Compound; Space group; Case; Functional; Near-Fermi-level density of states (DOS, window half-width ≈ 0.4 eV) [states/eV per atom]
RhAl6Ge2; P31m, No. 157; neutral Rh_Ge, 54-atom simulation cell; optB88-vdW; 0.266
ZrRhSn; P-62c; -; HSE12s; 0.285